DFT results

crystal  case  theory  remark  result
I/NiSi(010) (coverage 0.9 atoms nm⁻², clean starting surface, Pnma cell with b shortest)  1.13 nm² supercell  rev-vdW-DF2//r2SCAN+rVV10  the starting surface has a lower form  Φ 4.99 eV; work function change upon surface modification 0.12 eV
pseudomorphic V on bare TiN(100)  1 monolayer  r2SCAN+rVV10  -  Φ 3.49 eV; nearest-neighbour distance between first-layer atoms and substrate N atoms 1.99 Å; first-layer Bader charge per atom 0.29 e; top-layer spin magnetic moment per atom (Hirshfeld, absolute value) 2.26 μB; top-layer d-band center, ε_d − E_F 0.70 eV